Calculated properties

Crystal & Space group & Theory & CIELAB lightness & a* & b* coordinate in CIELAB colour space & Chroma (C*ab) \\
\hline
intermetallic Mg2RhZn & No. 6 & r²SCAN & 77 & -1 & 6 & 6 \\
intermetallic ZrIrPtZn & No. 119 & r²SCAN & 77 & 0.00 & -2 & 2 \\
barium silver indium germanide (Ba2AgIn3Ge4) & No. 115 & r²SCAN & 78 & 0.00 & 0.00 & 0.00 \\
intermetallic SrAu2In4 & No. 65 & r²SCAN & 90 & 0.00 & 0.00 & 0.00 \\
Sc6CO3N2 & C2/m & r²SCAN & 34 & 36 & -26 & 45 \\
Ba3PdPt & C2/m & r²SCAN & 67 & -2 & 3 & 3 \\
Y8SiP3Se4 & No. 166 & r²SCAN & 57 & 4 & -4 & 6 \\
Mg4RhPtIn2 & P-6m2 & r²SCAN & 79 & -4 & 8 & 9 \\
copper aluminum silicide (CuAlSi) & No. 216 & r²SCAN & 75 & 5 & -14 & 15 \\
lanthanum rhodium palladium antimonide (La2Rh4PdSb3) & No. 115 & r²SCAN & 74 & 1 & 2 & 3 \\
actinium tin hydride (AcSnH) & No. 63 & r²SCAN & 71 & 2 & -3 & 3 \\
YThPd6 & P4/mmm & r²SCAN & 78 & 1 & -3 & 3 \\
strontium platinum antimonide (SrPtSb) & No. 109 & r2SCAN+rVV10 & 71 & 0.00 & 6 & 6 \\
iron boride (Fe3B4) & No. 71 & r²SCAN & 74 & 1 & 2 & 2 \\
intermetallic ScAu2Ga & No. 194 & r²SCAN & 72 & 2 & -6 & 6 \\
intermetallic Ba2Mg6Zn & No. 12 & r²SCAN & 86 & 0.00 & 3 & 3 \\
intermetallic YMgNi & No. 51 & r²SCAN & 81 & 0.00 & 1 & 1 \\
Sc3AgC & Pm-3m & r²SCAN & 75 & -7 & -1 & 8 \\
intermetallic La4CoSnBi & No. 63 & r²SCAN & 73 & -1 & 4 & 4 \\
intermetallic WRh5 & No. 38 & r²SCAN & 87 & -1 & 2 & 2 \\
intermetallic Ti5Re4Rh & No. 123 & r²SCAN & 77 & 1 & 2 & 2 \\
intermetallic CaLa3Ir8 & No. 160 & r²SCAN & 86 & 1 & 9 & 9 \\
calcium platinum arsenide (Ca2Pt3As) & No. 166 & r²SCAN & 83 & -1 & 4 & 4 \\
intermetallic Y2Rh3IrGa4 & No. 115 & r²SCAN & 78 & 1 & -2 & 2 \\
YRu2RhC & P4/mmm & r²SCAN & 76 & -2 & 0.00 & 2 \\
lanthanum nickel carbide (La2Ni5C3) & No. 127 & r²SCAN & 71 & 3 & 1 & 3 \\
MgNi2Ir & Cmmm & r²SCAN & 83 & 1 & 5 & 5 \\
intermetallic Ag6ZnGa5 & No. 12 & r²SCAN & 92 & 0.00 & 1 & 1 \\
CaLa2InO & P4/mmm & r2SCAN+rVV10 & 77 & 2 & 3 & 3 \\
ordered In0.625Ga0.375 & No. 65 & r²SCAN & 97 & 0.00 & 0.00 & 0.00 \\
intermetallic Sc5Pd2Pt5 & No. 12 & r²SCAN & 76 & 3 & 15 & 15 \\
YHfCu2Sn2 & P-3m1 & r²SCAN & 73 & 4 & 5 & 6 \\